DFT results

DFT-LDA run on klockmannite CuSe (P63/mmc, hexagonal), under biaxial strain of +2.4% in the (0001) plane, other dimensions fixed finished: mean distance to the nearest neighbour = 2.370 Å, shortest distance from Se to its first shell of neighbours = 2.316 Å, longest distance from Se to its first shell of neighbours = 2.428 Å
r2SCAN+rVV10 run on TaW2MoS8 (P-6m2), +1% biaxial strain in the (0001) plane finished: calculated band gap = 0.00 eV
SevenNet-l3i5 (machine-learned potential) run on DyBi2O4I (P4/mmm) finished: formation energy = -1.96 eV per atom
PET-MAD-S 1.6 (machine-learned potential) run on Al5Ta (P-3m1, trigonal) finished: elastic constant C44 = 15.05 GPa, Poisson's ratio (Hill average) = 0.386, longitudinal speed of sound in a polycrystal = 5.324 km/s, transverse speed of sound in a polycrystal = 2.293 km/s, elastic Debye temperature = 303.8 K
GW (G0W0@PBE) run on ZnMgO2 (P-4m2, tetragonal), ε_biax = -1.5% in the (001) plane finished: calculated band gap = 3.60 eV; vs measured: Mg0.5Zn0.5O (alloy): band gap 4.5 eV (film)
optB88-vdW run on Sc2Ge2S5 (P-3m1, trigonal) finished: volume = 21.2 Å³ per atom
r2SCAN meta-GGA run on HgCdSeTe (Pmm2) finished: lattice constant a = 4.515 Å, lattice constant b = 4.518 Å, lattice constant c = 6.330 Å, density = 6.682 g/cm³, mean distance to the nearest neighbour = 2.724 Å, shortest distance from Cd to its first shell of neighbours = 2.682 Å
rev-vdW-DF2 run on ReNbS4 (P-6m2, hexagonal) finished: density of states within about 0.2 eV of the Fermi level = 0.766 states/eV per atom, largest spin moment on one atom = 0.000 μB
PET-OMAD-S (machine-learned potential) run on WMoGe2Si2 (C2/m), +1.5% biaxial strain in the (010) plane finished: volume = 14.4 Å³ per atom
SevenNet-0+D3(BJ) (machine-learned potential) run on TiZrO4 (Cmmm, orthorhombic), ε_biax = -0.8% in the (100) plane finished: energy relative to the unstrained cell = 2.222 meV/atom, mean in-plane stress, positive in tension = -3.826 GPa
AM05 run on H4FeO2Cl2 (C2/m, monoclinic) finished: largest spin moment on one atom = 3.572 μB
PBEsol+SOC run on In3Pt2 (P-3m1, trigonal) finished: density of states within about 0.2 eV of the Fermi level = 0.263 states/eV per atom
GGA-PBEsol run on In4CuAu3 (P2/m, monoclinic) finished: formation energy = -0.18 eV per atom
HSE06 hybrid DFT run on Ge3Si (R3m, rhombohedral) finished: calculated band gap = 1.03 eV
GGA-PBEsol run on cuprite (Cu2O), ε_[110] = -2%, uniaxial finished: calculated smallest direct gap = 0.496 eV; vs measured: unstrained Cu2O (Pn-3m): band gap 2.1 eV (direct)
GGA-PBE run on ZrSn3S7Se (P3m1) finished: calculated smallest direct gap = 1.031 eV